Task: estimate the r²SCAN+rVV10 result for initially clean monoclinic WO3(001) with 1.8 O per nm² each replaced by 2 Cl (cell area 1.08 nm²).
Answer: back bonds broken per computational cell 0

Q: What does r²SCAN+rVV10 give for GaN(0001) with every outermost Ga singly capped (NH2:NH3 = 3:1), after adsorptive uptake of 1.0 HF nm⁻² (cell area 1.05 nm²) (remark: the polar slab has an unscreened field)?
A: The back bonds broken per computational cell is 0.

Q: What does r²SCAN+rVV10 give for fluorinated anatase TiO2(101) slab with 5.2 terminal F nm⁻² and 5.2 bridging F nm⁻², in which 0.9 O nm⁻² have been exchanged, each for 2 F (cell area 1.16 nm²) (remark: a rebuilt layer, which a real surface needn't reach)?
A: The back bonds broken per computational cell is 3.

Q: What does r²SCAN+rVV10 give for a rearranged form of fluorinated α-Al2O3(1-102), with terminal F and bridging F, after replacing 0.8 O per nm² by 2 F each (1.22 nm² cell) (remark: a rebuilt layer, which a real surface needn't reach)?
A: The back bonds broken per computational cell is 14.